Ru(0001), with a quarter layer of O in hcp hollows (2×2), Cl atom (bonded to Ru of the surface; one of 3 alike) of reacted InCl3 (split into In (on Ru) and 3 × Cl (on Ru)), coverage 0.99 per nm² by r²SCAN ΔSCF on r²SCAN+rVV10 geometries (remark: its lab check passed, but had no case like this; other products may be lower) → Cl 2p3/2 core-level binding energy (CLBE, Fermi-level reference, aligned to one measured peak) 197.25 eV
α-cristobalite SiO2(101) with 4.9 single silanols per nm², Cl atom (in Cl3HTa; bonded to Ta; Cl-Ta 2.25 Å) of the adsorbed product of the step O-TaCl4* + SiH4 → O-TaHCl3* + SiH3Cl (earlier: TaCl5 binds at O-H and loses Cl as HCl), coverage 0.61 per nm² by PBEsol ΔSCF on r²SCAN+rVV10 geometries (remark: its lab check passed, but had no case like this; the product may have lower forms) → Cl 2p3/2 XPS peak position on a binding-energy scale zeroed at the adsorbate-free surface's vacuum level and calibrated with one measured line 205.65 eV
amorphous Al₂O₃ with 7.2 F atoms/nm², Cl atom (bonded to Si, and to Al of the surface) of intact adsorbed SiMe3Cl, 0.90 nm⁻² coverage by HSE06 ΔSCF on r²SCAN+rVV10 geometries (remark: its lab check passed, but had no case like this; one small patch, and a learned potential made the glass; the surface is metastable, as it has a lower form) → Cl 2p3/2 XPS peak position on a binding-energy scale zeroed at the adsorbate-free surface's vacuum level and calibrated with one measured line 206.50 eV
clean (100) surface of silicon with p(2×2) ordering of buckled dimers, Cl atom (bonded to Si, and to Si of the surface) of intact adsorbed Si2Cl6, 0.85 nm⁻² coverage by HSE06 ΔSCF on r²SCAN+rVV10 geometries (remark: its lab check passed, but had no case like this; at best metastable, as a reacted form is lower) → Cl 2p3/2 XPS peak position on a binding-energy scale zeroed at the adsorbate-free surface's vacuum level and calibrated with one measured line 205.03 eV